Computed values

When orthorhombic Cu2In [#63] is calculated with SOGGA11 (remark: doubtful), the E − E(Fd-3m) is 29.78 meV/atom.